Relaxed structures from a DFT study of the reaction Rh(acac)(cod)* + O* → Rh(CH3C(O)CHC(CH2)O)(cod)* + OH* on Rh(111) precovered with 7.6 O per nm²

They can include metastable forms and reference structures, such as a clean host or a free molecule. Learned potentials proposed many of the starting structures, and made any amorphous part.

A slab (O12Rh100), relaxed in rev-vdW-DF2 with the first 50 atoms held:
112
Lattice="13.4753 0 0 -6.7377 11.67 0 0 0 25" pbc="T T F"
Rh 0 1.556 6
Rh 2.695 1.556 6
Rh 5.39 1.556 6
Rh 8.085 1.556 6
Rh 10.78 1.556 6
Rh -1.347 3.89 6
Rh 1.348 3.89 6
Rh 4.043 3.89 6
Rh 6.738 3.89 6
Rh 9.433 3.89 6
Rh -2.695 6.224 6
Rh 0 6.224 6
Rh 2.695 6.224 6
Rh 5.39 6.224 6
Rh 8.085 6.224 6
Rh -4.043 8.558 6
Rh -1.347 8.558 6
Rh 1.348 8.558 6
Rh 4.043 8.558 6
Rh 6.738 8.558 6
Rh -5.39 10.892 6
Rh -2.695 10.892 6
Rh 0 10.892 6
Rh 2.695 10.892 6
Rh 5.39 10.892 6
Rh 1.348 0.778 8.2
Rh 4.043 0.778 8.2
Rh 6.738 0.778 8.2
Rh 9.433 0.778 8.2
Rh 12.128 0.778 8.2
Rh 0 3.112 8.2
Rh 2.695 3.112 8.2
Rh 5.39 3.112 8.2
Rh 8.085 3.112 8.2
Rh 10.78 3.112 8.2
Rh -1.347 5.446 8.2
Rh 1.348 5.446 8.2
Rh 4.043 5.446 8.2
Rh 6.738 5.446 8.2
Rh 9.433 5.446 8.2
Rh -2.695 7.78 8.2
Rh 0 7.78 8.2
Rh 2.695 7.78 8.2
Rh 5.39 7.78 8.2
Rh 8.085 7.78 8.2
Rh -4.043 10.114 8.2
Rh -1.347 10.114 8.2
Rh 1.348 10.114 8.2
Rh 4.043 10.114 8.2
Rh 6.738 10.114 8.2
Rh 2.695 0.001 10.332
Rh 4.041 6.999 10.348
Rh -2.701 9.327 10.348
Rh 5.401 0.001 10.35
Rh 8.085 0.014 10.354
Rh 13.466 0.001 10.363
Rh 1.336 2.334 10.367
Rh 6.747 2.344 10.358
Rh 9.447 2.349 10.395
Rh 12.111 2.341 10.393
Rh 4.045 2.351 10.356
Rh -2.69 4.663 10.431
Rh 0.004 4.667 10.356
Rh 2.686 4.673 10.353
Rh 5.392 4.679 10.38
Rh 8.093 4.68 10.37
Rh -4.03 6.993 10.365
Rh -1.345 6.993 10.354
Rh 1.35 7.002 10.387
Rh 6.746 6.992 10.36
Rh 0.001 9.328 10.37
Rh 2.702 9.343 10.381
Rh 5.39 9.334 10.391
Rh 8.079 9.324 10.385
Rh 4.033 11.661 10.366
Rh 2.728 1.504 12.504
Rh 5.357 1.532 12.523
Rh -1.353 8.614 12.536
Rh -5.344 10.928 12.517
Rh -2.687 10.945 12.509
Rh 0.065 1.5 12.638
Rh 8.011 1.552 12.638
Rh 1.441 3.849 12.648
Rh 4.094 3.875 12.57
Rh 6.671 3.905 12.585
Rh 0.005 6.234 12.568
Rh 5.433 6.192 12.587
Rh 1.267 8.527 12.623
Rh 6.723 8.625 12.645
Rh -0.084 10.925 12.568
Rh 5.392 10.864 12.579
Rh 10.796 1.568 12.686
Rh -1.314 3.854 12.71
Rh 9.439 3.861 12.69
Rh 2.655 6.174 12.655
Rh 8.08 6.242 12.683
Rh 4.033 8.568 12.666
Rh -4.011 8.66 12.653
Rh 2.659 10.864 12.668
Rh -2.664 6.255 12.841
O 9.396 0.78 13.849
O 5.393 7.708 13.842
O 2.638 7.756 13.85
O 8.086 7.892 13.845
O 1.169 10.13 13.835
O 12.183 0.654 13.859
O 0.108 3.052 13.874
O 7.928 3.129 13.85
O 2.841 4.596 13.894
O 9.372 5.399 13.905
O -1.179 5.465 13.894
O -2.591 7.976 13.889
